Calculated properties

formula  system  method  remark  result
oxygen vacancy (V_O) close to the interface between amorphous SiO$_{2}$ and amorphous InGaZnO$_{4}$ (model 2)  2-coordinated site (all Si) in amorphous SiO$_{2}$, 3.0 Å away from interface 2  TASK  one site in one model; a metastable level in HSE06; a nearby site is lower; a lower state of another sort isn't counted; the same calculation in HSE06 missed its lab check  trap energy E$_{T}$ − E$_{V}$ for the +1/0 transition, with respect to the a-InGaZnO$_{4}$ valence band 1.46 eV
vacant O site with NH introduced, near the interface of amorphous Al$_{2}$O$_{3}$ on amorphous InGaZnO$_{4}$  at a depth of 6.4 Å in amorphous InGaZnO$_{4}$ from interface 1  TASK  one site in one model; a metastable level in HSE06; the glass itself may hold the carrier; the passivant doesn't stay bonded at the defect; includes a wider rearrangement of the stack; the same calculation in HSE06 missed its lab check  trap energy E$_{T}$ − E$_{V}$ for the +4/+3 transition, with respect to the a-InGaZnO$_{4}$ valence band 1.81 eV; trap energy E$_{T}$ − E$_{V}$ for the +3/+2 transition, with respect to the a-InGaZnO$_{4}$ valence band 0.78 eV